Computed values

| formula | symmetry | functional | remark | result | experiment |
|---|---|---|---|---|---|
| HfSiO4 | F-43m | DFT-LDA | doubtful: it includes the strain energy of another functional's geometry | formation enthalpy -3.26 eV/atom | HfSiO4 (hafnon (zircon structure), I41/amd): formation enthalpy = -2050.6 kJ/mol, or -3.5422 eV/atom (298 K, drop solution calorimetry) |
| orthorhombic GeS | - | r²SCAN+rVV10 | - | computed electronic band gap 1.28 eV | band gap = 1.7 eV (orthorhombic distorted rocksalt) |